indium phosphide (InP), substitutional scandium impurity at the indium site (Sc(In)), neutral by PBEsol => on-site IFC of Sc (isotropic) 9.3 eV/Å²
gallium arsenide (GaAs), substitutional scandium impurity at the gallium site (Sc(Ga)), neutral by r²SCAN => on-site IFC of Sc (isotropic) 10.2 eV/Å²
m-HfO2, substitutional scandium impurity at the hafnium site (Sc(Hf)), charge -1 by r²SCAN => minimum principal value of the onsite force-constant tensor Φ_ii of the scandium atom 15.0 eV/Å², on-site IFC of Sc (intermediate axis) 16.3 eV/Å², on-site IFC of Sc (stiffest axis) 16.8 eV/Å²
magnesium oxide (MgO), substitutional scandium impurity at the magnesium site (Sc(Mg)), charge +1 by HSE06 => on-site IFC of Sc (isotropic) 20.9 eV/Å²